Calculated properties

BaHgAsH (P4/nmm)
functional: r2SCAN
lowest optical phonon at the zone centre (negative if imaginary): -27.99 cm⁻¹

NaIrSe$_2$ (sodium iridium selenide) (R3m)
functional: PBEsol
lowest optical phonon at the zone centre (negative if imaginary): 103.6 cm⁻¹

Lu$_3$YO (lutetium yttrium oxide) (Pm-3m), under 0.5 GPa
functional: HSE12s
lowest optical phonon at the zone centre (negative if imaginary): 77.95 cm⁻¹

K$_2$ZnO$_2$ (potassium zinc oxide) (I4/mmm)
functional: LDA
lowest optical phonon at the zone centre (negative if imaginary): 71.77 cm⁻¹

MnRh2Al3 (P4/mmm), on the lattice of MnCo2Al3
functional: r2SCAN
lowest optical phonon at the zone centre (negative if imaginary): 142.1 cm⁻¹

trigonal barium disilicide
functional: HSE06
lowest optical phonon at the zone centre (negative if imaginary): 139.8 cm⁻¹

ordered PbSe$_{0.5}$Te$_{0.5}$ (Pmm2)
functional: PET-MAD-S 1.6 (machine-learned potential)
lowest optical phonon at the zone centre (negative if imaginary): -44.52 cm⁻¹

CsRbK$_2$Cd$_4$As$_4$ (C2/m)
functional: r2SCAN
lowest optical phonon at the zone centre (negative if imaginary): 35.15 cm⁻¹

SrCaLaTaO$_6$ (Cm)
functional: SevenNet-0 (machine-learned potential)
lowest optical phonon at the zone centre (negative if imaginary): 41.61 cm⁻¹

ScZnGaAl (Pmmm)
functional: LDA
lowest optical phonon at the zone centre (negative if imaginary): 123.2 cm⁻¹

CsKPdGe2 (P-6m2)
functional: HSE06
lowest optical phonon at the zone centre (negative if imaginary): 19.31 cm⁻¹

CsLiCdF$_6$ (cesium lithium cadmium fluoride) (P312)
functional: HSE06
lowest optical phonon at the zone centre (negative if imaginary): -344.4 cm⁻¹

CaAuZn2Si (I4mm), -3.6% uniaxial strain along [100], other dimensions held
functional: HSE06
lowest optical phonon at the zone centre (negative if imaginary): 94.09 cm⁻¹

Nb7Mo (I4/mmm)
functional: GFN1-xTB (tight binding)
lowest optical phonon at the zone centre (negative if imaginary): 95.57 cm⁻¹

intermetallic NiAgAl$_2$ (Fm-3m)
functional: PET-OMat-S (machine-learned potential)
lowest optical phonon at the zone centre (negative if imaginary): 116.1 cm⁻¹

SrCuP (P63/mmc)
functional: optB88-vdW
lowest optical phonon at the zone centre (negative if imaginary): 101.9 cm⁻¹